| Crystal | Space group | Functional | Bulk modulus [GPa] |
|---|---|---|---|
| gallogermanate bromide sodalite (Na4Ga3Ge3O12Br) | - | r²SCAN | 56 |
| SrCa2Pt2Zn2P4 | P-3m1, trigonal | r²SCAN | 88 |
| CaLa3In2 | P4/mmm, tetragonal | PBEsol | 35 |
| ScAl3Se6 | P-31c, trigonal | r²SCAN | 16 |